Computed values

| formula | symmetry | system | theory | result |
|---|---|---|---|---|
| N5Sc4Zr | I4/m | (100) in-plane biaxial strain of +0.5% | r2SCAN+SOC | density of states within about 0.2 eV of the Fermi level 0.144 states/eV per atom |
| Ga2Sr | P6/mmm | - | r2SCAN | density of states within about 0.2 eV of the Fermi level 0.384 states/eV per atom; mean Fermi velocity 6.081 10⁵ m/s; shear modulus (Hill average) 37.51 GPa; Young's modulus (Hill average) 89.53 GPa; elastic constant C11 119.6 GPa; elastic constant C12 27.61 GPa |
| HfZrTaTe6 | R3 | - | HSE06+D3(BJ) | density of states within about 0.2 eV of the Fermi level 0.381 states/eV per atom |
| Ir2InB | Cmcm | - | PBEsol | density of states within about 0.2 eV of the Fermi level 0.299 states/eV per atom |